Computed values

Task: estimate the r2SCAN+rVV10 result for the band of the O-H stretch of hydrogen-bonded OH bonded to Si (one mode per cell) at the reacting site after the step Hf-O-H* + TiCl4 → Hf-O-TiCl3* + HCl (earlier: HfCl4 binds at O-H and loses Cl as HCl, then H2O replaces the grafted group's Cl with OH, releasing HCl (three times)) on Q³ α-cristobalite SiO2(101) surface (4.9 SiOH nm⁻²) (simulation cell of 1.6 nm²) (remark: not checked against measurements; the product may have lower forms).
Answer: infrared intensity (per cell, field normal to the surface) 140 km/mol

Q: What does r2SCAN+rVV10 give for the band of the skeletal bend at Ga bonded to five O (mixed with the bend of OH bonded to Ga and In; Ga-O stretch of O bonded to two Ga and Zn; one mode per cell) at the reacting site after the step O-GaMe2* + H2O → O-GaMe(OH)* + CH4 (earlier: GaMe3 binds at O-H and loses Me as CH4) on amorphous InGaZnO4 with 6.9 OH/nm² (simulation cell of 1.2 nm²) (remark: not checked against measurements; one small patch, and a learned potential made the glass; the product may have lower forms)?
A: The infrared intensity (per cell, field normal to the surface) is 48 km/mol.

Q: What does PBEsol give for the band of the antisymmetric C-H stretch of CH3 bonded to Si (6 modes per cell) at the reacting site after the step N-H* + SiMe3(NMe2) → N-SiMe3* + HNMe2 on (10-10) surface of β-Si3N4 bearing 4.5 NH2 and 4.5 NH per square nanometer (simulation cell of 1.3 nm²) (remark: not checked against measurements; the product may have lower forms; rough, from few k-points)?
A: The infrared intensity (per cell, summed over both in-plane directions) is 49 km/mol.

Q: What does rev-vdW-DF2 give for the band of the Ge-H stretch of GeH bonded to three Ge (2 modes per cell) beside the reacting site before the step BH3(g) → BH2* + H* (at two bonded surface atoms (bare Ge and bare Ge)) on otherwise hydrogen-terminated Ge(110) surface (simulation cell of 1.4 nm²) (remark: not checked against measurements)?
A: The infrared intensity (per cell, field normal to the surface) is 31 km/mol.

Task: estimate the r2SCAN+rVV10 result for the band of the bend of OH bonded to two Al (the highest in wavenumber of 3 such; one mode per cell) at the reacting site after the step O-SiMe3* + Al2Me6 → O-Al2Me5* + SiMe4 (earlier: SiMe3(NMe2) binds at O-H and loses NMe2 as HNMe2) on hydroxylated (0001) surface of α-Al2O3 at a bridging OH coverage of 15.3 nm⁻² (simulation cell of 1.4 nm²) (remark: not checked against measurements; the product may have lower forms).
Answer: infrared intensity (per cell, field normal to the surface) 5.8 km/mol

Task: estimate the PBEsol result for the band of the bend of SiH bonded to Ge (mixed with the bend of H bonded to two Si; one mode per cell) at the reacting site after the step SiH2Cl* → SiH* + HCl(g) (at two bonded surface atoms (Ge-SiH2Cl and Ge-H)) on otherwise hydrogen-terminated Si(110) surface (simulation cell of 1.3 nm²) (remark: not checked against measurements; the product may have lower forms).
Answer: infrared intensity (per cell, field normal to the surface) 1.8 km/mol

Task: estimate the r2SCAN+rVV10 result for the band of the Mo-O stretch of O bonded to Mo and W (mixed with the W-O stretch of O bonded to Mo and W; one mode per cell) at the reacting site after the step MoO2Cl2 → MoOCl2* + O* on W(110) with no preadsorbed species (simulation cell of 1.1 nm²) (remark: not checked against measurements; the product may have lower forms).
Answer: infrared intensity (per cell, field normal to the surface) 6.7 km/mol

Q: What does PBEsol give for the band of the bend of OH bonded to two Hf (the 2nd highest in wavenumber of 5 such; one mode per cell) at the reacting site before the step O-H* + RuCp2 → O-Ru(C5H5)* + CpH on hydroxylated m-HfO2(-111) (2.3 terminal OH and 2.3 μ-OH per nm²) (simulation cell of 1.3 nm²) (remark: not checked against measurements; rough, from few k-points)?
A: The infrared intensity (per cell, summed over both in-plane directions) is 140 km/mol.

Q: What does PBEsol give for the band of the rock of CH2 bonded to C and three Mo (one mode per cell) at the reacting site after the step ZnEt2 → ZnEt* + Et* on bare Mo(110) (1.1 nm² cell) (remark: not checked against measurements; the product may have lower forms)?
A: The infrared intensity (per cell, field normal to the surface) is 0.0 km/mol.

Q: What does r2SCAN+rVV10 give for the band of the Zn-C stretch of CH2 bonded to C and Zn (one mode per cell) at the reacting site after the step ZnEt2 → ZnEt* + Et* on Ru(0001) with no preadsorbed species (simulation cell of 1.0 nm²) (remark: not checked against measurements; the product may have lower forms)?
A: The infrared intensity (per cell, field normal to the surface) is 5.5 km/mol.